First-principles data

| Formula | Symmetry | Functional | Result |
|---|---|---|---|
| CdTaSbO<sub>6</sub> | P-31c | r²SCAN | 5p-projected electron count per Sb site in the occupied bands 1.0; occupied Sb 5p band center relative to the valence band maximum -4.34 eV; 2p-projected electron count per O site in the occupied bands 5.0; occupied O 2p band center relative to the valence band maximum -2.14 eV |
| NbMnP | P21/m | r²SCAN | 4d-projected electron count per Nb site in the occupied bands 4.5; mean energy of the filled niobium 4d states measured from the Fermi level -3.24 eV; 3d-projected electron count per Mn site in the occupied bands 5.8; mean energy of the filled manganese 3d states measured from the Fermi level -2.57 eV; 3p-projected electron count per P site in the occupied bands 3.7; mean energy of the filled phosphorus 3p states measured from the Fermi level -5.48 eV |
| Ca4PdGe | C2/c | r²SCAN | 4d-projected electron count per Pd site in the occupied bands 9.7; mean energy of the filled palladium 4d states measured from the Fermi level -3.06 eV; 4s-projected electron count per Ge site in the occupied bands 1.8; mean energy of the filled germanium 4s states measured from the Fermi level -8.05 eV; 4p-projected electron count per Ge site in the occupied bands 4.4; mean energy of the filled germanium 4p states measured from the Fermi level -1.66 eV |
| CuAlHfS4 | Imma | r²SCAN | 3d-projected electron count per Cu site in the occupied bands 9.7; occupied Cu 3d band center relative to the valence band maximum -1.60 eV; 3p-projected electron count per Al site in the occupied bands 1.7; 5d-projected electron count per Hf site in the occupied bands 2.5; 3p-projected electron count per S site in the occupied bands 4.7; occupied S 3p band center relative to the valence band maximum -3.57 eV |
| VSe<sub>3</sub> | P2<sub>1</sub>/m | r²SCAN+rVV10 | 3d-projected electron count per V site in the occupied bands 3.8; occupied V 3d band center relative to the valence band maximum -1.92 eV; 4p-projected electron count per Se site in the occupied bands 4.3; occupied Se 4p band center relative to the valence band maximum -3.45 eV |
| ordered Sr<sub>0.5</sub>Ca<sub>0.5</sub>Zn<sub>5</sub> | Pmmm | r²SCAN | 3d-projected electron count per Zn site in the occupied bands 10; mean energy of the filled zinc 3d states measured from the Fermi level -7.60 eV |
| ScNb<sub>6</sub>Cl<sub>18</sub> | R-3 | r²SCAN+rVV10 | 3d-projected electron count per Sc site in the occupied bands 1.5; 4d-projected electron count per Nb site in the occupied bands 3.8; occupied Nb 4d band center relative to the valence band maximum -3.33 eV; 3p-projected electron count per Cl site in the occupied bands 5.3; occupied Cl 3p band center relative to the valence band maximum -4.41 eV |
| TiNbVZn | P4mm | r²SCAN | 3d-projected electron count per Ti site in the occupied bands 3.0; mean energy of the filled titanium 3d states measured from the Fermi level -1.31 eV; 4d-projected electron count per Nb site in the occupied bands 4.6; mean energy of the filled niobium 4d states measured from the Fermi level -1.84 eV; 3d-projected electron count per V site in the occupied bands 4.0; mean energy of the filled vanadium 3d states measured from the Fermi level -1.34 eV |